Compound	Symmetry	Theory	Remark	Energy of mixing from WTi3C4 and TaTi3C4 in the R-3m structure [meV/atom]
monoclinic tantalum tungsten titanium carbide (TaWTi$_{6}$C$_{8}$)	#10	DFT-LDA	doubtful: it includes the strain energy of another functional's geometry	0.104